Computed values

compound  space group  case  method  remark  electron affinity χ [eV]  experimental value
MoSSe  R3m  atomically thin sheet, 4 ML  rVV10  doubtful  3.94  -
Pb3SSe2  P-3m1  (11-20) slab, 8.5 Å thin film  optB86b-vdW  -  3.62  -
Sr2ZrTiO6  I4/m  (100) surface, 8.4 Å film  DFT-HSE06  -  2.52  -
Cd2HgTe3  Pmn21  (100) slab, 9.2 Å thin film  GAM  -  3.95  -
ordered Mg0.5Hg0.5Te  P3m1  (11-20) slab, 4.6 Å thin film  DFT-PBEsol  -  3.41  -
cesium dibromoiodate(I)  R-3m  (11-20) slab, 9.6 Å thin film  rev-vdW-DF2  -  4.31  -
zinc monoxide  Pbca  (010) slab, 9.6 Å thin film  DFT-r2SCAN  -  4.44  ZnO (P63mc): electron affinity 4.5 eV
Rb2GeClBr3  Immm  (100) slab, 10.3 Å thin film  DFT-PBEsol  -  3.20  -
CsRbIn2O2  Cm  (010) surface, 3.6 Å film  DFT-HSE06  doubtful: the cells may differ in a second way, such as a distortion that only some of them made, so their differences needn't come from the stated change  1.19  -
Li3Tl2Br5  C2/m  (010) slab, 6.3 Å thin film  DFT (LDA)  -  3.11  -
neptunyl difluoride  R-3m  atomically thin sheet, 1L  HSE06+D3(BJ)  -  6.07  -
wolframite-type scandium orthotantalate  -  (110) slab, 7.3 Å thin film  DFT (LDA)  -  3.45  -
SnGeTe2  Cm  (010) surface, 8.6 Å film  DFT-HSE06  -  3.89  -
MgCdZnTe3  -  slab cut parallel to the (010) plane, thickness ≈ 9 Å, indices referred to the ordered cell, Se substituted for the outermost Te  DFT-HSE06  -  3.63  -
calcium metagermanate perovskite  Pnma  (001) slab, 10.5 Å thin film  DFT (LDA)  -  4.80  -
BaV2CoO8  P-3  (10-10) slab, 8.9 Å thin film  DFT (LDA)  doubtful  7.10  -
Al2NP  Cm  (010) slab, 3.5 Å thin film  HISS  -  2.79  -
ordered Ga0.2Al0.8As0.4Sb0.6  Cm  (010) slab, 8.4 Å thin film  DFT-PBEsol  -  4.21  -
boron monoselenide  Fmm2  atomically thin sheet, 1L  v2-sregTM  -  2.98  -
calcium fluorotitanate  Fm-3m  (110) slab, 11.6 Å thin film  BEEF-vdW  -  5.27  -
BaCaSn  Pnma  (001) slab, 19.1 Å thin film  DFT-r2SCAN  -  1.83  -
CoTeMoO6  P21212  sheet, 1 layer  r2SCAN+rVV10  not the ground state  4.84  -
Hf5S8Se2  C2/m  sheet, 2 layers  rVV10  -  5.21  -
Cs2ThI6  P-3m1  (0001) slab, 13.7 Å thin film  DFT-r2SCAN  -  2.63  -